Computed values

## 0.25 ML O(hcp)/Ru(0001)-(2×2), C atom (bonded to H and 2 C) of intact adsorbed 2,2,6,6-tetramethyl-3,5-heptanedione (enol), coverage 0.57 per nm²
PBEsol ΔSCF on r²SCAN+rVV10 geometries results
remark: its lab check passed, but had no case like this
BE(C 1s) relative to the Fermi edge with single-line experimental calibration: 284.13 eV

## β-Si3N4(0001) with 6.0 NH2 and 6.0 NH per nm², C atom (in a molecule with no bond to the surface; bonded to N and 2 C; C-N 1.37 Å, C-C 1.40 to 1.41 Å) of intact adsorbed benzotriazole, coverage 0.67 per nm²
r²SCAN ΔSCF on r²SCAN+rVV10 geometries results
remark: its lab check passed, but had no case like this
C 1s core-level binding energy (CLBE, from the surface's pre-adsorption vacuum level, aligned to one measured peak): 289.60 eV

## ZnO(101̄0) (wurtzite, clean surface), C atom (in C2H6Al; bonded to 3 H and Al, and to Zn of the surface) of the adsorbed product of the step AlMe3 → AlMe2* + Me*, coverage 0.75 per nm²
HSE06 ΔSCF on r²SCAN+rVV10 geometries results
remark: its lab check passed, but had no case like this; the product may have lower forms
C 1s core-level binding energy (CLBE, from the surface's pre-adsorption vacuum level, aligned to one measured peak): 289.10 eV

## bare (001) surface of C54-TiSi₂, C atom (bonded to 3 H and F) of intact adsorbed CH3F, coverage 0.64 per nm²
r²SCAN ΔSCF on r²SCAN+rVV10 geometries results
remark: its lab check passed, but had no case like this; the thin slab distorts; the surface is metastable, as it has a lower form
BE(C 1s) relative to the Fermi edge with single-line experimental calibration: 287.60 eV

## bare Si₀.₅Ge₀.₅(100) slab with surface dimers buckled in a p(2 × 2) pattern, C atom (bonded to 3 H and Si; one of 3 alike) of intact adsorbed SiMe3(NMe2), coverage 0.82 per nm²
PBEsol ΔSCF on r²SCAN+rVV10 geometries results
remark: its lab check passed, but had no case like this; one random arrangement of the alloy
C 1s core-level binding energy (CLBE, from the surface's pre-adsorption vacuum level, aligned to one measured peak): 289.58 eV

## hydroxylated anatase TiO₂(001) at a terminal OH coverage of 4.7 nm⁻², C atom (bonded to 3 H and O; one of 3 alike) of intact adsorbed Si(nPr)(OMe)3, coverage 0.78 per nm²
r²SCAN ΔSCF on r²SCAN+rVV10 geometries results
remark: its lab check passed, but had no case like this; the real surface's full reconstruction is left out
C 1s core-level binding energy (CLBE, from the surface's pre-adsorption vacuum level, aligned to one measured peak): 291.97 eV

## hydroxyl-covered (0001) face of alpha-Al₂O₃ bearing 15.3 bridged OH groups per square nanometre, C atom (in a molecule with no bond to the surface; bonded to 3 H and C) of intact adsorbed BuOH, coverage 0.73 per nm²
r²SCAN ΔSCF on r²SCAN+rVV10 geometries results
C 1s core-level binding energy (CLBE, from the surface's pre-adsorption vacuum level, aligned to one measured peak): 289.69 eV

## F-terminated Si(100)-(2×1) (one F per dimer atom), C atom (bonded to 3 H and Al; C-Al 1.95 Å) of intact adsorbed AlMe3, coverage 0.85 per nm²
PBEsol ΔSCF on r²SCAN+rVV10 geometries results
remark: its lab check passed, but had no case like this; at best metastable, as a reacted form is lower
C 1s core-level binding energy (CLBE, from the surface's pre-adsorption vacuum level, aligned to one measured peak): 288.52 eV